According to hybrid DFT (HSE06), CaCdGaSr (F$\bar{4}$3m, No. 216) has a bulk modulus B$_0$ of 32 GPa. According to rVV10, S$_7$SeTa$_2$W$_2$ (P3m1, No. 156) has a bulk modulus B$_0$ of 50 GPa. At the PET-OMAD-S (machine-learned potential) level, AgH$_6$LiNaRh (F$\bar{4}$3m, No. 216) shows a bulk modulus B$_0$ of 62 GPa. According to HSEsol, Ag$_2$PS$_3$ (Imm2, No. 44) has a bulk modulus B$_0$ of 63 GPa. According to HSEsol, Co3AgC (Pm-3m) (remark: doubtful) has a bulk modulus B$_0$ of 185 GPa. At the PET-OMat-S (machine-learned potential) level, Al$_2$Ir$_6$Zn$_3$Zr (Immm, No. 71) shows a bulk modulus B$_0$ of 208 GPa. At the PET-MAD-S 1.6 (machine-learned potential) level, Cs3KRb2Au3Cl3 (Cm, No. 8) shows a bulk modulus B$_0$ of 12 GPa. According to HISS, AgLiMgSe$_4$Ti (I$\bar{4}$, No. 82) has a bulk modulus B$_0$ of 41 GPa. At the DFT (PBEsol) level, Co$_4$ScTi (F$\bar{4}$3m, No. 216) shows a bulk modulus B$_0$ of 204 GPa. At the EAM (force field) level, Au$_3$Ti (Pm$\bar{3}$m, No. 221) shows a bulk modulus B$_0$ of 142 GPa. At the PET-MAD-S 1.6 (machine-learned potential) level, Ge$_2$Si$_3$Sn$_5$ (Imm2, No. 44) shows a bulk modulus B$_0$ of 55 GPa. At the DFT (r2SCAN) level, Hf$_3$NTa (Pm$\bar{3}$m, No. 221) shows a bulk modulus B$_0$ of 180 GPa.